Computed values

compound, space group, case, functional, result
CaCd2P2, P-3m1, temperature: 300, r²SCAN, "max. principal κ_L (300 K, BTE, r2SCAN) 3.79 W/(m K); average LTC at 300 K excluding isotope scattering, from r2SCAN Boltzmann transport calculations 3.55 W/(m K); four-phonon (4ph) share of scattering among the phonons responsible for heat transport at 300 K from the Peierls–Boltzmann equation in r2SCAN 10 %; phonon mean free path at 50% cumulative lattice thermal conductivity at 300 K (BTE, r2SCAN) 62.4 nm"
delafossite CuAlO2, R-3m, -, "an independent-particle absorption spectrum (r2SCAN+rVV10, shifted to HSE06's gap)", birefringence at a wavelength of 589 nm 0.378; refractive index at 589 nm 2.25; theoretical optical absorption edge minus bandgap 0.45 eV
Sn₂TaS₂, "R3m, no. 160", -, "r2SCAN, for the best-conducting or the mean polarisation", ħω_p of the lowest plasmon (most conductive polarisation or polarisation average) 4.84 eV
ThAsSe, "P4/nmm, no. 129", -, r²SCAN, magnetization M 0.00 μB/atom